We ran rev-vdW-DF2 on an atomically thin sheet of Ta3 Te2 (space group #139) (number of layers: 1) and found that its near-Fermi-level density of states (DOS, window half-width ≈ 0.2 eV) is 0.453 states/eV per atom.